First-principles data

HISS run on GaSF (R3m), sheet, 2-layer-thick film (remark: doubtful) finished: electron affinity (EA) = 2.9 eV
PBEsol run on Sc3Zr(0001) slab (P63/mmc), 7.6-Å-thick slab finished: specific surface energy = 1.5 J/m²
rev-vdW-DF2 run on Pt2Al3 (P-3m1) finished: density of states within about 0.4 eV of the Fermi energy = 0.198 states/eV per atom
r2SCAN run on KAuCl2 (C2/m) finished: cell parameter a = 8.524 Å, unit cell dimension b = 4.825 Å, length of lattice vector c = 7.735 Å, mass density = 3.391 g/cc, mean nearest-neighbour distance = 2.490 Å, β (conventional cell) = 109.1 deg
PBEsol run on AuAl (P4/nmm) finished: formation enthalpy = -0.4 eV/atom [measured: AuAl (phase not stated): formation enthalpy = -77.4 kJ/mol, or -0.401 eV/atom (assumed ordered)]
vdW-DF run on NbMo3Al2C2 (P3m1), Sn_Al (next to 6 Al, 3 Mo and 3 Nb), 1-in-8 replacement (remark: doubtful: it includes the strain energy of another functional's geometry) finished: substitution energy E_sub = 1.2 eV
PBEsol run on BaSn2O3 (Cmcm) finished: hole effective mass mh* harmonically averaged over directions = 0.285 m₀
HSE06 run on MgPd5Ag4(110) slab (P4/mmm), 4.5-Å-thick slab finished: density of states within about 0.2 eV of the Fermi energy = 0.198 states/eV per atom
r2SCAN run on PtPd4Cu4(100) slab (I4/mmm), 8.0-Å-thick slab finished: workfunction = 4.8 eV
HSE06 run on Mg3Au2Zn2(100) slab (Cmmm), 10.1-Å-thick slab (remark: doubtful) finished: density of states within about 0.2 eV of the Fermi energy = 0.370 states/eV per atom
HSE06 run on Cu2ZnGeS2Te2 (Fmm2), In substituting for Ge, 1 in 4 finished: density of states within about 0.4 eV of the Fermi energy = 0.131 states/eV per atom
HSE06 run on KCuTe, (11-20) film, film thickness ~11 Å, plane indexed on the ordered lattice finished: ionization potential = 4.4 eV
PET-OMAD-S (machine-learned potential) run on BaCu2InS4 (I-42m), Al_In, 1-in-4 replacement finished: substitution energy E_sub = -1.3 eV
r²SCAN+rVV10 run on HfZrS2Se2 (C2/m), sheet, 3 layers finished: electron affinity (EA) = 5.2 eV
TASK run on YAgSeTe (Cmm2) finished: calculated widest gap in the density of states around EF = 1.498 eV, calculated highest occupied to lowest unoccupied eigenvalue gap = 1.498 eV
PBEsol run on Ba6IrPtAu2 (R3) finished: bulk elastic modulus = 28 GPa